At the DFT (PBEsol) level, Pt<sub>4</sub>Co<sub>4</sub>Ge (I4/mmm) shows a near-Fermi-level density of states (DOS, window half-width ≈ 0.2 eV) of 1.060 states/eV per atom, a spin polarization near E<sub>F</sub> of -60.35 %, a largest local magnetic moment (spin contribution) of 1.653 μB, a μ<sub>orb</sub> of the most magnetic element of 0.056 μB, a Voigt–Reuss–Hill shear modulus of 93.09 GPa and an E<sub>Hill</sub> of 246.0 GPa. According to OFR2, Zr3AlTe (Cmcm) has a near-Fermi-level density of states (DOS, window half-width ≈ 0.2 eV) of 0.805 states/eV per atom.